DFT results

According to GGA-PBEsol, Bi2Ba3O6 (I4/mmm) (remark: without LO-TO splitting) has a highest-frequency Γ mode without LO–TO splitting of 559 1/cm.